Simulation summary

Compound & Space group & Case & Theory & Remark & ω$_{max}$(Γ) [cm-1] \\
\hline
CoPd$_{2}$Cu$_{4}$ & No. 160 & - & EAM (force field) & without LO-TO splitting & 268 \\
Ge$_{2}$Si$_{9}$C$_{5}$ & No. 160 & - & PET-OMAD-S (machine-learned potential) & without LO-TO splitting & 915 \\
HfZrCo4 & P-3m1 & - & PBEsol & without LO-TO splitting & 313 \\
Cu2ZnPbSe3Te & Cm & - & SevenNet-l3i5 (machine-learned potential) & without LO-TO splitting & 200 \\
La$_{2}$CoN$_{3}$ & No. 71 & - & MACE-MPA-0 (machine-learned potential) & without LO-TO splitting & 455 \\
NbCu2Al & P4/mmm & - & PET-OMat-S (machine-learned potential) & without LO-TO splitting & 283 \\
ordered Sr$_{0.75}$Ca$_{0.25}$Se & No. 221 & [110], [001] shear strain component = +1.12% & PBEsol & without LO-TO splitting & 161 \\
MnIr$_{2}$Ga$_{4}$ & No. 166 & - & r2SCAN & without LO-TO splitting & 247 \\